{"formula": "substrate-free Hf₀.₅Zr₀.₅O₂ film 8 cation layers thick, cut parallel to the (100) plane of the tetragonal P42/nmc crystal", "case": "alternating Hf/Zr planes, coverage of 1 O_ads (peroxo) per 37 Å² per side, indexed to a 3.6 × 3.6 × 5.2 Å cell", "xc": "r²SCAN+rVV10", "remark": "not checked against measurements; it may have no barrier to the lower form; only metastable; the k-mesh can miss a band edge", "ionisation energy (face with the higher vacuum level) [eV]": 6.30, "ionisation energy (face with the lower vacuum level) [eV]": 6.27, "electron affinity (face with the higher vacuum level) [eV]": 2.57, "electron affinity (face with the lower vacuum level) [eV]": 2.54, "calculated band gap (counting any surface states) [eV]": 3.73}